Calculated properties

At the r²SCAN+rVV10 level, a C atom (in CH3; bonded to 3 H, and to Si of the surface) of reacted AlHMe2 (split into CH3Al (on Co and Si), H (on Co and Si) and CH3 (on Si)) on Si-terminated bare CoSi2(111) surface (outermost trilayer Si-Co-Si) (surface coverage 0.91 nm⁻²) (remark: other products may be lower) shows a length of the C–H bond of 1.09 Å, a C–Si(surf) bond length of 1.89 Å and a z coordinate relative to the highest non-hydrogen atom of the slab without adsorbate of 1.9 Å.
At the r²SCAN+rVV10 level, a C atom (in C6H16HfN2; bonded to 3 H and N; one of 2 alike) of the adsorbed product of the step O-H* + O-Hf(NEtMe)3* → (O)2Hf(NEtMe)2* + HNEtMe (earlier: Hf(NEtMe)4 binds at O-H and loses NEtMe as HNEtMe) on hydroxylated h-La2O3(0001) with 10.0 OH nm⁻² (surface coverage 0.83 nm⁻²) (remark: one of several forms of this termination; the surface is metastable, as it has a lower form; the product may have lower forms) shows a length of the C–H bond of 1.10 Å, a length of the C–N bond of 1.45 Å and a z coordinate relative to the highest non-hydrogen atom of the slab without adsorbate of 2.4 Å.
At the r²SCAN+rVV10 level, a C atom (bonded to H and 2 C, and to 2 Ru of the surface) of intact adsorbed Ru(EtCp)2 on bare RuAl (110) substrate (surface coverage 1.00 nm⁻²) (remark: partly dissociated, with a bond stretched by over 18%; at best metastable, as a reacted form is lower) shows a length of the C–H bond of 1.18 Å, a C-C bond length (min) of 1.46 Å, a longest C–C bond length of 1.49 Å, a min. C-Ru bond length (to surface) of 2.14 Å, a length of the longest bond from carbon to surface ruthenium of 2.34 Å and a z coordinate relative to the highest non-hydrogen atom of the slab without adsorbate of 1.9 Å.
At the r²SCAN+rVV10 level, a C atom (bonded to H and 2 C; one of 2 alike) of intact adsorbed (benzene)(1,3-cyclohexadiene)ruthenium on Mo(110) surface with a 1/2 ML (2×1) oxygen overlayer in threefold sites (surface coverage 0.89 nm⁻²) (remark: partly dissociated, with a bond stretched by over 18%; at best metastable, as a reacted form is lower) shows a length of the C–H bond of 1.08 Å, a C-C bond length (min) of 1.35 Å, a longest C–C bond length of 1.44 Å and a z coordinate relative to the highest non-hydrogen atom of the slab without adsorbate of 2.6 Å.
At the r²SCAN+rVV10 level, a C atom (in C4H12NO3Si; bonded to 3 H and Si; one of 2 alike) of the adsorbed product of the step O-SiMe2(NMe2)* + O3 → O-SiMe2(NMeCH2-OOOH)* (earlier: SiMe2(NMe2)2 binds at O-H and loses NMe2 as HNMe2) on silanol-terminated SiO2 (α-cristobalite, (101) face) with 4.9 single ≡Si–OH sites per nm² (surface coverage 0.61 nm⁻²) (remark: the product may have lower forms) shows a length of the C–H bond of 1.09 Å, a length of the C–Si bond of 1.85 Å and a z coordinate relative to the highest non-hydrogen atom of the slab without adsorbate of 1.8 Å.
According to r²SCAN+rVV10, a C atom (in C2H3O2; bonded to 3 H and C) of reacted acetic acid (split into C2H3O2 (on Zr) and H (on O)) on clean monoclinic ZrO2(-111) surface (surface coverage 0.75 nm⁻²) (remark: other products may be lower) has a length of the C–H bond of 1.09 Å, a d_C-C of 1.50 Å and a z coordinate relative to the highest non-hydrogen atom of the slab without adsorbate of 3.0 Å.
At the r²SCAN+rVV10 level, a C atom (bonded to 3 H and Ga; one of 2 alike) of gaseous isopropoxodimethylgallium (GaMe2(OiPr)) (molecule in vacuo) shows a length of the C–H bond of 1.09 Å and a length of the C–Ga bond of 1.94 Å.
According to RPBE, the (H_i + C_N) complex in hexagonal BN (experimental lattice constants, q = 0, C_3v point group) has a C–H bond length at the defect of 1.111 Å.
At the r²SCAN+rVV10 level, a C atom (bonded to H, C and N; one of 2 alike) of intact adsorbed 1,3-dimethylimidazol-2-ylidene on hydroxylated monoclinic HfO2(-111) surface (2.3 terminal OH/nm², 2.3 bridging OH/nm²) (surface coverage 0.76 nm⁻²) shows a length of the C–H bond of 1.08 Å, a d_C-C of 1.35 Å, a length of the C–N bond of 1.38 Å and a z coordinate relative to the highest non-hydrogen atom of the slab without adsorbate of 2.9 Å.
At the r²SCAN+rVV10 level, a C atom (in C4H10AlO; bonded to H, O and 2 C) of reacted AlMe2(OiPr) (split into C4H10AlO (on Ni and Si) and CH3 (on Si)) on bare NiSi (010) substrate (Pnma axes, b < a, c) (surface coverage 0.44 nm⁻²) (remark: the thin slab distorts; the surface is metastable, as it has a lower form; other products may be lower) shows a length of the C–H bond of 1.09 Å, a length of the C–O bond of 1.49 Å, a d_C-C of 1.51 Å and a z coordinate relative to the highest non-hydrogen atom of the slab without adsorbate of 2.9 Å.
According to r²SCAN+rVV10, a C atom (bonded to H and 2 C, and to Si of the surface) of intact adsorbed pyrrole on bare C54-TiSi2(001) (coverage 0.64 per nm²) (remark: the thin slab distorts; the surface is metastable, as it has a lower form) has a length of the C–H bond of 1.10 Å, a C-C bond length (min) of 1.49 Å, a longest C–C bond length of 1.53 Å, a C–Si(surf) bond length of 2.02 Å and a z coordinate relative to the highest non-hydrogen atom of the slab without adsorbate of 1.9 Å.
According to r²SCAN+rVV10, a C atom (bonded to H and 2 C, and to Ru of the surface) of intact adsorbed (benzene)(1,3-cyclohexadiene)ruthenium on bare Ru(0001) (coverage 0.99 per nm²) (remark: partly dissociated, with a bond stretched by over 18%; at best metastable, as a reacted form is lower) has a length of the C–H bond of 1.09 Å, a C-C bond length (min) of 1.46 Å, a longest C–C bond length of 1.50 Å, a C–Ru(surf) bond length of 2.15 Å and a z coordinate relative to the highest non-hydrogen atom of the slab without adsorbate of 2.1 Å.
At the r²SCAN+rVV10 level, a C atom (bonded to 2 H, O and C) of intact adsorbed EtOH on bare InP (110) substrate (surface coverage 0.68 nm⁻²) shows a length of the C–H bond of 1.09 Å, a length of the C–O bond of 1.45 Å, a d_C-C of 1.50 Å and a z coordinate relative to the highest non-hydrogen atom of the slab without adsorbate of 2.4 Å.
At the r²SCAN+rVV10 level, a C atom (in C12H33HfN4; bonded to 3 H and C; 1.1 Å above the adsorbate-free surface's top heavy atom) of reacted Hf(NEtMe)4 (turned into C12H33HfN4 (with H from the slab, on O)) on a-Al2O3 with OH coverage of 7.2 nm⁻² (surface coverage 0.45 nm⁻²) (remark: one small patch, and a learned potential made the glass; the surface is metastable, as it has a lower form; other products may be lower) shows a length of the C–H bond of 1.09 Å and a d_C-C of 1.52 Å.
According to r²SCAN+rVV10, a C atom (bonded to 3 H and C) of intact adsorbed acetic acid on adsorbate-free Cu(111) (surface coverage 1.14 nm⁻²) has a length of the C–H bond of 1.09 Å, a d_C-C of 1.49 Å and a z coordinate relative to the highest non-hydrogen atom of the slab without adsorbate of 4.5 Å.
At the r²SCAN+rVV10 level, a C atom (bonded to 3 H and Si; C-Si 1.87 Å) of intact adsorbed SiMe2(NMe2)2 on bare AlN (10-10) substrate (surface coverage 1.08 nm⁻²) (remark: at best metastable, as a reacted form is lower) shows a length of the C–H bond of 1.09 Å and a z coordinate relative to the highest non-hydrogen atom of the slab without adsorbate of 4.7 Å.